Calculated properties

CaIrO3-type iron(III) oxide, (010) in-plane biaxial strain of +2.4% by r2SCAN => magnetic moment 2.00 μB per atom [expt.: unstrained Fe2O3 (γ, defect spinel, Fd-3m): saturation moment per atom 0.472 μB (4.2 K)]
W₃Ta₂Nb₃ in Immm, #71 by HISS => calculated bandgap 0.00 eV
Pb₅Ge₂Sn₃ in Imm2, #44 by PET-MAD-S 1.6 (machine-learned potential) => lowest q = 0 optical phonon frequency ν_opt (minus sign if imaginary) 10.76 cm⁻¹
Al₆NiRh₃ in Amm2, #38, at a pressure of 4 GPa by HSE06 => volume 13.1 Å^3/atom
URb₂Br₆ in Fm3̄m, #225, (001) in-plane biaxial strain of +1.5% by v2-sregTM => magnetic moment 0.22 μB per atom
Nb₃Ta₈ in C2/m, #12, at a pressure of 3 GPa by r2SCAN => average DOS within approximately ±0.4 eV of the Fermi level 1.274 states/eV per atom
tiemannite (mercury selenide), under +3% shear between [001] and [110] by mBEEF => ΔE vs. the undeformed cell 1.988 meV/atom, shearing stress (τ) 0.720 GPa
Zr2SnSSe5 in Cm, -0.8% biaxial strain in the (001) plane by PET-MAD-S 1.6+D3(BJ) (machine-learned potential) => ΔE vs. the undeformed cell 0.874 meV/atom, mean in-plane stress σ∥ (positive = tensile) -0.745 GPa